Calculated properties

aqueous [Cr(C2H8NO)(OH)(H2O)4]³⁺, octahedral, quartet, ligand bound by 1 alcohol OH, protonated at amine N and coordinated alcohol O; ligand, in any protonation state: ethanolamine by ωB97M-V/SMD//B3LYP-D4 with no outer waters -> Wiberg bond order from Cr to the ligand's alcohol OH 0.34, Wiberg bond order from Cr to hydroxide 0.65, lowest Wiberg bond order from Cr to water 0.27, highest Wiberg bond order from Cr to water 0.34